Computed values

PBEsol run on L12 PuPd3 (Pm-3m), (111) surface, 9.3 Å film finished: mean nearest-neighbour (NN) spacing = 2.811 Å, distance between the top and bottom atomic planes of the slab = 7.111 Å, shortest interatomic distance = 2.801 Å
HSE06 run on TlNiGaF6 (P312), (11-20) face, 7.8 Å thin film finished: mean nearest-neighbour (NN) spacing = 1.942 Å, distance between the top and bottom atomic planes of the slab = 7.630 Å, shortest interatomic distance = 1.774 Å